Calculated properties

PdNi2Zn3 (110) surface (P4/mmm), 5.9 Å thick film / SevenNet-l3i5 (machine-learned potential) / surface energy: 1.34 J/m2
CsVSe3 (C2221), (110) surface, 19.4 Å film / MACE-MPA-0+D3(BJ) (machine-learned potential) / surface energy: 0.30 J/m2
V5Mo3 (110) surface (P4/mmm), 8.5 Å thick film / r2SCAN+rVV10 / surface energy: 3.03 J/m2
Mg3PdGa2Al3 (10-10) surface (P-62m), 17.8 Å thick film / PET-OMat-S (machine-learned potential) / surface energy: 0.82 J/m2
TiSnS4 (110) surface (Imma), 5.0 Å thick film / DFT (r2SCAN) / surface energy: 0.35 J/m2
Mo5Ag (P2/m), (100) surface, 5.3 Å film / r2SCAN+SOC (remark: doubtful: it includes the strain energy of another functional's geometry) / surface energy: 2.66 J/m2
FeIr2 (C2/m), (100) surface, 18.6 Å film / DFT (PBEsol) (remark: not the ground state) / surface energy: 3.20 J/m2
Cu2Ru3O8 (100) surface (C2/m), 4.7 Å thick film / r2SCAN+rVV10 (remark: doubtful) / surface energy: 0.64 J/m2